r2SCAN+rVV10 predicts that PtW₂ZrS₈ [P3m1] has a volumetric mass density of 6.484 g/cm^3, an avg. NN distance rNN of 2.446 Å, a unit-cell edge length a of 3.434 Å, a cell length c of 22.83 Å and a W-site bond length averaged over the 6 nearest neighbours of 2.449 Å.

rev-vdW-DF2 predicts that ZrSSe [R3m] has a volumetric mass density of 4.710 g/cm^3, an avg. NN distance rNN of 2.627 Å, a unit-cell edge length a of 3.617 Å, a cell length c of 18.88 Å and a Zr-site bond length averaged over the 6 nearest neighbours of 2.652 Å.

r2SCAN predicts that AlNi [Pmmn] has a volumetric mass density of 5.997 g/cm^3, an avg. NN distance rNN of 2.458 Å, a unit-cell edge length a of 2.842 Å, a lattice constant b of 12.35 Å, a cell length c of 4.055 Å and a closest interatomic contact involving nickel of 2.446 Å. Experimentally, AlNi (Pm-3m) has a density of 5.9 g/cm³ (298 K).

r2SCAN predicts that Pb₂Si₃C₂Ge₃ [R3m] has a volumetric mass density of 6.155 g/cm^3, an avg. NN distance rNN of 2.206 Å, a unit-cell edge length a of 3.506 Å, a cell length c of 56.31 Å and an average distance from the Pb site to its first coordination shell of 2.881 Å.

PBEsol predicts that FeNi [R-3m] has a volumetric mass density of 8.823 g/cm^3, an avg. NN distance rNN of 2.474 Å, a unit-cell edge length a of 2.474 Å, a cell length c of 12.20 Å and a closest interatomic contact involving nickel of 2.474 Å. In the lab, FeNi (tetrataenite, P4/mmm) shows a density of 8.28 g/cm³.

HSE06+D3 predicts that C₂H₆Hg [P2₁/c] has a volumetric mass density of 3.797 g/cm^3, an avg. NN distance rNN of 1.204 Å, a unit-cell edge length a of 7.431 Å, a lattice constant b of 7.902 Å, a cell length c of 7.822 Å and a β angle of the conventional unit cell of 118.5 °.

r2SCAN+rVV10 gives Ge₂Mg₂SeTe₃ [P3m1] a volumetric mass density of 4.225 g/cm^3, an avg. NN distance rNN of 2.696 Å, a unit-cell edge length a of 4.159 Å, a cell length c of 17.20 Å and a Mg-site bond length averaged over the 3 nearest neighbours of 2.594 Å.

r2SCAN gives ZnHgTe₂ [Pm] a volumetric mass density of 6.791 g/cm^3, an avg. NN distance rNN of 2.694 Å, a unit-cell edge length a of 7.362 Å, a lattice constant b of 8.946 Å, a cell length c of 7.739 Å and a β angle of the conventional unit cell of 90.00 °.

r2SCAN predicts that In₄CuPd₃La₂ [P4̄m2] has a volumetric mass density of 8.191 g/cm^3, an avg. NN distance rNN of 2.798 Å, a unit-cell edge length a of 4.641 Å, a cell length c of 10.54 Å and an average distance from the In site to its first coordination shell of 2.668 Å.

r2SCAN gives Ga₇Au₂Sc [I4/mmm] a volumetric mass density of 8.471 g/cm^3, an avg. NN distance rNN of 2.669 Å, a unit-cell edge length a of 4.323 Å, a cell length c of 19.44 Å and an Au-site bond length averaged over the 8 nearest neighbours of 2.624 Å.

r2SCAN gives Zn₃Be₂S₅ [R3m] a volumetric mass density of 3.549 g/cm^3, an avg. NN distance rNN of 2.205 Å, a unit-cell edge length a of 3.666 Å, a cell length c of 45.16 Å and a S-site bond length averaged over the 4 nearest neighbours of 2.251 Å.

r2SCAN predicts that Mn₂PbF₆ [P3̄1m] (↑↓↑↓ spin stacking of (112̄0) planes) has a volumetric mass density of 5.148 g/cm^3 and an avg. NN distance rNN of 2.154 Å.

r2SCAN predicts that NiSr₃As₂O₉ [P3̄m1] has a volumetric mass density of 5.987 g/cm^3, an avg. NN distance rNN of 2.016 Å, a unit-cell edge length a of 5.431 Å, a cell length c of 6.682 Å and an As-site bond length averaged over the 6 nearest neighbours of 1.869 Å.

PBEsol gives AlAuSTe [I2₁2₁2₁] a volumetric mass density of 6.454 g/cm^3, an avg. NN distance rNN of 2.434 Å, a unit-cell edge length a of 5.854 Å, a lattice constant b of 5.939 Å, a cell length c of 11.36 Å and an Au-site bond length averaged over the 4 nearest neighbours of 2.612 Å.

r2SCAN gives Pt₂Cr₂TiTa₃ [I4mm] a volumetric mass density of 14.62 g/cm^3, an avg. NN distance rNN of 2.678 Å, a unit-cell edge length a of 4.452 Å, a cell length c of 12.43 Å and a Cr-site bond length averaged over the 14 nearest neighbours of 2.858 Å.

r2SCAN+rVV10 predicts that ZrS₂ [R3̄m] has a volumetric mass density of 3.433 g/cm^3, an avg. NN distance rNN of 2.565 Å, a unit-cell edge length a of 3.675 Å, a cell length c of 19.27 Å and a Zr-site bond length averaged over the 6 nearest neighbours of 2.565 Å. Experiment gives ZrS2 (hexagonal, P-3m1) a density of 3.82 g/cm³ (theoretical density).

r2SCAN predicts that InAu₄ [I4/m] has a volumetric mass density of 16.47 g/cm^3, an avg. NN distance rNN of 2.919 Å, a unit-cell edge length a of 6.632 Å, a cell length c of 4.138 Å and an In-site bond length averaged over the 12 nearest neighbours of 2.953 Å.

r2SCAN predicts that W₂Zr₅ [R3̄m] has a volumetric mass density of 9.437 g/cm^3, an avg. NN distance rNN of 2.720 Å, a unit-cell edge length a of 4.957 Å, a cell length c of 20.43 Å and a Zr-site bond length averaged over the 8 nearest neighbours of 3.047 Å.

PBEsol gives Sn₂AuCu₉ [P4/mmm] a volumetric mass density of 10.33 g/cm^3, an avg. NN distance rNN of 2.636 Å, a unit-cell edge length a of 3.812 Å, a cell length c of 11.14 Å and a Cu-site bond length averaged over the 12 nearest neighbours of 2.672 Å.

r2SCAN predicts that MoW₂Ge₆ [C222] has a volumetric mass density of 11.02 g/cm^3, an avg. NN distance rNN of 2.646 Å, a unit-cell edge length a of 4.804 Å, a lattice constant b of 8.333 Å, a cell length c of 6.768 Å and a W-site bond length averaged over the 10 nearest neighbours of 2.726 Å.

r2SCAN gives NiCoSi₂ [P2₁] a volumetric mass density of 6.706 g/cm^3, an avg. NN distance rNN of 2.312 Å, a unit-cell edge length a of 4.411 Å, a lattice constant b of 4.416 Å, a cell length c of 4.419 Å and a β angle of the conventional unit cell of 90.25 °.

r2SCAN+D3(BJ) gives Sn2SSe3 [C2/m] (C2/m order with 46% unlike pairs) a volumetric mass density of 4.361 g/cm^3, an avg. NN distance rNN of 2.489 Å, a unit-cell edge length a of 11.11 Å, a lattice constant b of 6.598 Å, a cell length c of 11.23 Å and a β angle of the conventional unit cell of 110.5 °.

HSE06 predicts that Pb₃SSe₂ [C2/m] (C2/m atomic arrangement) has a volumetric mass density of 7.906 g/cm^3, an avg. NN distance rNN of 3.020 Å, a unit-cell edge length a of 7.471 Å, a lattice constant b of 12.95 Å, a cell length c of 7.476 Å and a β angle of the conventional unit cell of 109.5 °.

rVV10 predicts that powellite (MoCaO₄) has a volumetric mass density of 4.190 g/cm^3, an avg. NN distance rNN of 1.907 Å, a unit-cell edge length a of 5.258 Å, a cell length c of 11.47 Å and a Ca-site bond length averaged over the 4 nearest neighbours of 2.452 Å. In experiments on it, the density is 4255 kg/m³ (tetragonal 4/m, single crystal) and a = 5.24, c = 11.46 Å (H0_4).